- a single Cu adatom on Ta(110) with Sb in a quarter of its top layer: r2SCAN+rVV10 (remark: probably depends on the cell's size; the added element's arrangement is assumed) minimum adatom–Ta distance in the ground-state adsorption geometry 2.60 Å, adatom height at the lowest-energy site, relative to the outermost atom of the clean surface 1.35 Å, Bader charge at the preferred adsorption site -0.42 e, magnitude of the Hirshfeld atomic spin population N↑ − N↓ of the adatom at the minimum-energy site 0.00 μB
- Au/θ-TaN(0001) (single adatom, clean Ta-terminated surface): rev-vdW-DF2 minimum adatom–Ta distance in the ground-state adsorption geometry 2.71 Å, adatom height at the lowest-energy site, relative to the outermost atom of the clean surface 2.09 Å, Bader charge at the preferred adsorption site -0.64 e, magnitude of the Hirshfeld atomic spin population N↑ − N↓ of the adatom at the minimum-energy site 0.00 μB